Hf<sub>4</sub>WC<sub>5</sub> (space group R-3m), neutral vacancy on the Hf sublattice (site 1 of 2), pure-element reservoirs, 30-atom supercell | SevenNet-l3i5 (machine-learned potential) | ΔE<sub>f</sub>: 6.95 eV
CuAu-ordered Ga2PAs (space group P-4m2), neutral P vacancy, 32-atom cell, from the pure elements | DFT-LDA | ΔE<sub>f</sub>: 3.52 eV
Mg<sub>3</sub>ZnO<sub>4</sub> (space group Pm), neutral Zn-on-Mg antisite defect (site 2 of 3), pure-element reservoirs, 32-atom supercell | DFT (PBEsol) | ΔE<sub>f</sub>: 2.42 eV
ZrTi<sub>2</sub>N<sub>3</sub> (space group P2/m), neutral vacancy on the N sublattice (site 1 of 4), pure-element reservoirs, 24-atom supercell | DFT (PBEsol) | ΔE<sub>f</sub>: 3.09 eV
WMoS<sub>2</sub>Te<sub>2</sub> (space group P-6m2), neutral H in an interstitial position, pure-element reservoirs, 24-atom supercell | DFT-LDA (remark: doubtful: it includes the strain energy of another functional's geometry) | ΔE<sub>f</sub>: -0.07 eV
rock-salt NaF (space group Fm-3m), neutral Na vacancy, 32-atom cell, F-rich | PW91 | ΔE<sub>f</sub>: 0.29 eV
Al, neutral H in an interstitial position, pure-element reservoirs, 27-atom supercell | PBE+D3(BJ) (remark: doubtful: it includes the strain energy of another functional's geometry) | ΔE<sub>f</sub>: 0.70 eV
In<sub>4</sub>Al<sub>2</sub>As<sub>3</sub>Sb<sub>3</sub> (space group P1), neutral vacancy on the Sb sublattice (next to 4 In), pure-element reservoirs, 24-atom supercell | DFT (PBE) (remark: doubtful: it includes the strain energy of another functional's geometry) | ΔE<sub>f</sub>: 1.18 eV
Cd<sub>4</sub>S<sub>2</sub>SeTe (space group R3m), neutral vacancy on the Cd sublattice (next to 1 S and 3 Se), pure-element reservoirs, 32-atom supercell | DFT (PBEsol) | ΔE<sub>f</sub>: 2.96 eV
Ga4Al2N3P3 (space group P3m1), neutral N vacancy (site 1 of 3), 36-atom cell, from the pure elements | PET-OMat-S (machine-learned potential) | ΔE<sub>f</sub>: 1.94 eV
Al<sub>3</sub>As<sub>2</sub>Sb (space group P3m1), neutral vacancy on the As sublattice (site 1 of 4), pure-element reservoirs, 36-atom supercell | DFT-LDA (remark: doubtful: it includes the strain energy of another functional's geometry) | ΔE<sub>f</sub>: 4.39 eV
rock-salt YSb, neutral vacancy on the Y sublattice, 32-atom supercell, Y-rich conditions | vdW-DF2 (remark: doubtful: it includes the strain energy of another functional's geometry) | ΔE<sub>f</sub>: 3.53 eV
InAl<sub>2</sub>Sb<sub>3</sub> (space group P3m1), neutral Al-on-Sb antisite defect (site 2 of 6), pure-element reservoirs, 36-atom supercell | AM05 (remark: doubtful: it includes the strain energy of another functional's geometry) | ΔE<sub>f</sub>: 1.84 eV
CuRh2S4 (space group I41/amd), neutral S vacancy, 28-atom cell, from the pure elements | PW91 (remark: doubtful: it includes the strain energy of another functional's geometry) | ΔE<sub>f</sub>: 1.97 eV
WMoS3Te (space group P3m1), neutral S vacancy (site 1 of 3), 24-atom cell, from the pure elements | PET-OMat-S+D3(BJ) (machine-learned potential) | ΔE<sub>f</sub>: 3.53 eV
Hf2V2GeSi (space group P4mm), neutral H interstitial, 24-atom cell, from the pure elements | r2SCAN meta-GGA | ΔE<sub>f</sub>: -0.34 eV
Mo<sub>2</sub>GaC MAX phase, neutral Ga-on-Mo antisite defect, pure-element reservoirs, 32-atom supercell | DFT (PBEsol) | ΔE<sub>f</sub>: 2.09 eV
CaMg<sub>14</sub>Nb (space group P-6m2), neutral interstitial Mg, pure-element reservoirs, 48-atom supercell | PET-MAD-S 1.6 (machine-learned potential) | ΔE<sub>f</sub>: 1.25 eV
Ge3Si3N8 (space group R3), neutral Ge vacancy, 28-atom cell, from the pure elements | TPSS (remark: doubtful: it includes the strain energy of another functional's geometry) | ΔE<sub>f</sub>: 7.70 eV
Ta6SnPb (space group Pm-3), neutral Sn vacancy, 32-atom cell, from the pure elements | DFT (PBE) (remark: doubtful: it includes the strain energy of another functional's geometry) | ΔE<sub>f</sub>: 3.90 eV
ScInZr<sub>2</sub>N<sub>4</sub> (space group R3m), neutral In-on-Zr antisite defect (site 1 of 2), pure-element reservoirs, 32-atom supercell | DFT-LDA (remark: doubtful: it includes the strain energy of another functional's geometry) | ΔE<sub>f</sub>: 5.78 eV
Y2TaNbO8 (space group C2), neutral Y vacancy (site 2 of 2), 24-atom cell, from the pure elements | SevenNet-0 (machine-learned potential) | ΔE<sub>f</sub>: 14.19 eV
TiSn<sub>2</sub>Se<sub>6</sub> (space group P-3m1), neutral vacancy on the Se sublattice (site 1 of 3), pure-element reservoirs, 36-atom supercell | MACE-MPA-0 (machine-learned potential) (remark: doubtful: it includes the strain energy of another functional's geometry) | ΔE<sub>f</sub>: 0.91 eV
In<sub>2</sub>Ga<sub>4</sub>SeS<sub>5</sub>, neutral vacancy on the S sublattice (site 1 of 5) in a sheet, pure-element reservoirs, 36-atom supercell | DFT (PBE) | ΔE<sub>f</sub>: 2.99 eV